First-principles data

Crystal & Symmetry & System & Functional & Calculated energy band gap [eV] \\
\hline
O9 Sc1 Ta3 & P2₁/m & - & r2SCAN+rVV10 & 3.9 \\
O48 Sn15 Sr16 Zr1 & I4/m & - & HSE06 & 3.8 \\
Ba4Bi3 & I-43d & - & r²SCAN & 0.0 \\
Y3ScO6 & R-3 & start: r²SCAN & GW (G0W0@r2SCAN) & 6.8 \\
Ga1 In1 Se3 & P6₁ & - & an optimally tuned hybrid with spin-orbit coupling & 2.6 \\
NaCa8Mn15Sb16 & Cm & - & r2SCAN+rVV10 & 0.0 \\
ordered CuGaTe₀.₅Se₁.₅ & C2 & - & HSE06 & 1.4 \\
La16 Mo7 O48 Se1 & Cm & - & HSE06 & 5.0 \\
Cl6 Cr1 In1 & C2 & - & HSE06 & 4.2 \\
I3 In1 Sr1 & Cmcm & - & r2SCAN+rVV10 & 3.1 \\
Ga7 La24 O48 V1 & Cm & - & r2SCANh & 2.4 \\
In1 P1 Se1 Zn1 & R3m & - & HSE06 & 1.8 \\